Simulation summary

Within r²SCAN+rVV10, the reaction Ge-Ge + H2O → Ge-OH + H-Ge of one molecule with one Ge-Ge bond in amorphous GeSe (at one 2.65 Å bond picked for a low transition state, with the attacked Ge bonded to 2 Se and 2 Ge, and the leaving Ge to 2 Se and 2 Ge at angles of 99°, 108° and 140° to the bond, before the molecule comes) (remark: a learned potential made the glass) is found to have a Bader charge of the attacked Ge of 0.50 e and a Bader charge of the leaving Ge of 0.47 e.
Within r²SCAN+rVV10, the reaction Ge-S + NH3 → Ge-NH2 + H-S of one molecule with one Ge-S bond in GeS₂ glass (encounter complex before reaction at one typical 2.21 Å bond, first shell of attacked Ge: 4 S, of departing S: 2 Ge, angle at S 99°) (remark: a learned potential made the glass) is found to have a Bader charge of the attacked Ge of 1.48 e, a Bader charge of the leaving S of -0.71 e, a Bader charge of the molecule's N of -1.25 e and a Bader charge of the transferred H of 0.46 e.
Within r²SCAN+rVV10, the reaction Ge-Se + H2 → Ge-H + H-Se of one molecule with one Ge-Se bond in amorphous GeSe2 (at one 2.38 Å bond picked as typical, with the attacked Ge bonded to 4 Se, and the leaving Se to 2 Ge at an angle of 80° to the bond, with the molecule beside it, before it reacts) (remark: a learned potential made the glass) is found to have a Bader charge of the attacked Ge of 1.00 e, a Bader charge of the leaving Se of -0.51 e, a Bader charge of the molecule's attacking H of 0.00 e and a Bader charge of the transferred H of -0.01 e.